- SrRuRhP2 (space group I-4m2): r2SCAN mean density of states in a window of roughly ±0.2 eV centred on E<sub>F</sub> 0.306 states/eV per atom, polarization-averaged intraband plasma energy 3.604 eV, ħω_p,ab 4.108 eV, Drude plasma energy ħω_p along the c axis 2.283 eV, orientationally averaged ρλ figure of merit 22.58 10⁻¹⁶ Ω m², basal-plane resistivity scaling figure of merit (ρ<sub>0λ</sub>) 17.68 10⁻¹⁶ Ω m²
- ordered Mo<sub>0.75</sub>W<sub>0.25</sub>O<sub>3</sub> (space group Cm, #8), -2.4% biaxial strain in the (001) plane: PBEsol (remark: doubtful) average ε<sub>∞</sub> 6.129, orientationally averaged refractive index in the long-wavelength limit 2.476
- AlGaN<sub>5</sub>Sc<sub>3</sub> (space group I4mm, #107): r²SCAN+rVV10 (remark: doubtful: it includes the strain energy of another functional's geometry) ΔH<sub>f</sub> -1.63 eV per atom
- CLaN<sub>2</sub>O<sub>2</sub>Y (space group P3m1, #156), at 20 GPa: r2SCAN (remark: without LO-TO splitting) highest-frequency Γ mode without LO–TO splitting 2236 1/cm
- AlInN<sub>5</sub>Sc<sub>3</sub> (space group I4mm, #107): HSE06 cell volume per atom 11.1 Å³/atom
- Hf<sub>2</sub>Ir<sub>3</sub>Mg (space group P4/mmm, #123): r2SCAN mean density of states in a window of roughly ±0.2 eV centred on E<sub>F</sub> 0.400 states/eV per atom, polarization-averaged intraband plasma energy 4.879 eV, ħω_p,ab 3.279 eV, Drude plasma energy ħω_p along the c axis 7.065 eV, orientationally averaged ρλ figure of merit 13.96 10⁻¹⁶ Ω m², basal-plane resistivity scaling figure of merit (ρ<sub>0λ</sub>) 31.52 10⁻¹⁶ Ω m²
- S<sub>5</sub>TeZn<sub>6</sub> (space group Cm, #8): HISS computed E<sub>g</sub> (direct) 2.272 eV
- CoFe<sub>5</sub> (space group Cmmm, #65): v2-sregTM mean density of states in a window of roughly ±0.2 eV centred on E<sub>F</sub> 0.540 states/eV per atom, spin polarisation of the electronic states near the Fermi level 8.65 %, largest single-site spin moment (m<sub>max</sub>) 2.576 Bohr magnetons
- GaSc<sub>3</sub>Zn<sub>2</sub> (space group P-3m1, #164), +0.8% biaxial strain in the (0001) plane: PBEsol lowest optical phonon frequency at Γ (imaginary shown as negative) 100.4 1/cm
- CuLuSSe<sub>2</sub>Sr (space group Cmc2<sub>1</sub>, #36): PET-OMAD-S (machine-learned potential) ΔH<sub>f</sub> -1.53 eV per atom
- Fe2NiSi (space group Imm2): HSE12 computed energy gap 0.00 eV
- Cu<sub>2</sub>S<sub>4</sub>V (space group P-42m, #111): r²SCAN+D3(BJ) ΔH<sub>f</sub> -0.64 eV per atom
- AlHf<sub>4</sub>N<sub>4</sub> (space group I4/m, #87), at 4 GPa: HSEsol+SOC computed energy gap 0.00 eV
- AgSeTl (space group Pnma, #62), -1.6% biaxial strain in the (010) plane: PBEsol lowest optical phonon frequency at Γ (imaginary shown as negative) 23.46 1/cm
- RbAcSe2 (space group P63/mmc): r2SCAN (remark: without LO-TO splitting) highest-frequency Γ mode without LO–TO splitting 169 1/cm
- Ca<sub>6</sub>SeTe<sub>5</sub> (space group C2/m, #12): HSE06 lattice constant a 7.730 Å, lattice constant b 13.38 Å, c-axis lattice parameter 7.724 Å, density 4.222 g/cm3, average nearest-neighbour interatomic distance 3.097 Å, lattice angle β of the conventional cell 109.5 deg